[DFT (r2SCAN)] GaRuO4 [P21/c]: net moment = 0.00 μB per atom